Simulation summary

crystal & symmetry & case & theory & result \\
\hline
Li2LaAlO4 & I-42m & - & HSE06 & lowest optical phonon frequency at Γ (imaginary shown as negative) 176.3 1/cm \\
As4S3O & P1 & (001) in-plane biaxial strain of -3% & r2SCAN+D3(BJ) & longest S bond length in the first coordination shell 2.296 Å; out-of-plane strain normal to (001) 2.285 % \\